Simulation summary

At the TASK on r2SCAN+rVV10 geometries level, a wurtzite Al0.67Sc0.33N(0001) film sandwiched between Ti-terminated TiN(111) electrodes under short-circuit conditions (8 cation planes thick, ordered alloy with zigzag chains of the rarer cation, rock-salt TiN strained to fit the film, abrupt single-domain model, with Al in place of all the outermost cations at its top interface, at the bottom electrode) (remark: the same calculation in r2SCAN+rVV10 missed its lab check; the electrode is strained by up to 5.6%; includes any change in the interface's bonding) shows a change in the electron barrier on polarization switching (pointing away from the electrode minus toward it) of -1.29 eV.
At the HSE06 level, Al on In's site with added F near the interface of amorphous HfO2 on amorphous In2O3 (6.7 Å into the amorphous In2O3 from interface 1) (remark: one site in one model) shows a net spin moment (charge state +1) of 0.00 μB.
According to r2SCAN-D4/SMD//B3LYP-D4, the aqueous oxidation of the Si-Si bond of SiF-Si at a corner of a ten-atom cage cut from silicon and capped with H, as on a (111) face (a cluster model of silicon) by H2O2 with HCl (3 further explicit waters, etchant at 1 mol/L, its parts already together, multistep oxidation) (remark: this method missed its lab check) has a Gibbs energy barrier at 25 °C (largest rise from the reactants or any minimum reached first) of 80.7 kJ/mol and a log10 of the Eyring rate per bond in s⁻¹ (25 °C, 1 mol/L of preassociated etchant) of -1.3.
According to ωB97X-D3(BJ), the abstraction reaction CH3 + Rh(Me-amd)(CO)2 → CH4 + Rh(CH3NC(CH3)NCH2)(CO)2 (gas phase) (Me-amd: N,N'-dimethylacetamidinate) has a Hirshfeld charge on the Rh in the first product of 0.19 e, a C-H distance (new bond in the second product) of 1.10 Å, a C-H Mayer bond order (new bond in the second product) of 1.00 and a Hirshfeld charge on the C in the second product of -0.17 e.
According to r2SCAN with half a core hole, an O atom (neighbours Ga at 1.84 Å (which has 4 O), Zn at 1.95 Å (4 O), Ga at 1.96 Å (5 O)) in amorphous ternary oxide containing gallium and zinc in a mole ratio of 2 to 1 (defect-free, quenched sample 8, 1 eV broadening, energy scale calibrated to ZnO's measured peak) (remark: not checked against measurements; a learned potential made the glass) has a peak cross-section of the O K-edge absorption (1st of 2 peaks) of 1.06 Mb and a peak cross-section of the O K-edge absorption (2nd of 2 peaks) of 0.89 Mb.
At the r²SCAN level, an O atom (bonded to 3 In and 1 Zn; 3.45 Å from the defect) at interstitial H (charge +1; as a hydroxyl; nearest metals In at 2.7 Å, In at 2.8 Å, Zn at 2.8 Å, Zn at 2.8 Å and Ga at 3.1 Å) in amorphous In-Ga-Zn oxide (In:Ga:Zn = 2:1:3) (remark: not checked against measurements; a learned potential made the glass; includes a lasting rearrangement of the glass; without the cell's charged background, about 0.2 eV higher per unit of positive charge; with the core hole its sign may differ) shows an initial-state O 1s binding-energy shift (relative to its element's mean in the defect-free film) of 0.28 eV and an initial-state O 1s binding-energy shift (relative to the same atom without the defect) of 0.02 eV.
At the HISS level, N on O's site near the interface of Al2O3 on Al0.25Ga0.75N(0001) (2.8 Å into the amorphous Al2O3 from interface 1, the Ga face, (0001), of Al0.25Ga0.75N against Al2O3, at a site bonded to 4 Al) (remark: one site in one model; the same calculation in HSE06 missed its lab check) shows a transition level above valence band of Al0.25Ga0.75N (+3/+2) of 0.99 eV.
According to rev-vdW-DF2, the reaction Al(CH3CH(CH2)CH3)* + H* → Al* + CH3CH(CH3)CH3* on Al-terminated Ni2Al3(10-11) has a Al-C distance in the transition state (breaking bond) of 2.25 Å, a C-H distance in the transition state (forming bond) of 1.50 Å, a magnitude of the transition state's imaginary frequency (rigid slab) of 1284 cm-1 and a zero-point correction to the forward barrier of -0.02 eV.
According to rev-vdW-DF2, the reaction Al(CH3)2Cl* → Al(CH3)Cl* + CH3* on Al-terminated γ-TiAl(110) precovered with 8.8 Cl per nm² (1.37 nm² cell) (remark: this method missed its lab check on clean surfaces' barriers; the layer has a lower arrangement that the search missed; the barrier may be far too high, as the path may not begin at the reactant's lowest pose; the saddle has no imaginary mode on a rigid slab; the surface itself rearranges; counts from the reactant's rearranged layer; the top may be too high, as its layer is in a higher form than the reactant's; the search may have missed a lower arrangement of the layer; may include a further rebuilding of the surface; the layer is metastable; the saddle is mainly another motion than the bond's breaking) has an energy of the transition state relative to the gas-phase reactant of 1.34 eV.
At the PBEsol level, randomly distributed Re_Rh substitutional defects in Rh (space group Fm-3m) (2.9 per 100 lattice sites) shows a density of states at the Fermi level of 1.2 states/(eV atom).
According to rev-vdW-DF2, the elementary step Hf(N(CH3)2)3(NH)* → Hf(N(CH3)2)3* + NH* on the Hf/N-terminated HfN(100) surface has a Hf-N distance in the transition state (breaking bond) of 3.54 Å, a magnitude of the transition state's imaginary frequency (rigid slab) of 173 cm-1, a net Bader charge on the adsorbate in the transition state of -1.39 e and a zero-point correction to the forward barrier of -0.03 eV.
At the r2SCAN on HSE06 geometries level, a missing O atom adjacent to a Zn atom occupying a Sn lattice site (VO–ZnSn) in rutile SnO2 (charge +1, spin 1/2, about Cs symmetry, nucleus: Sn with 6 O at 2.02 to 2.15 Å, 2.15 Å from the atom with the most spin) (remark: the isotropic part lacks core polarization) shows an isotropic ¹¹⁹Sn hyperfine coupling a of 154 MHz and an axial ¹¹⁹Sn hyperfine coupling b (A∥ = a + 2b) of 5.43 MHz.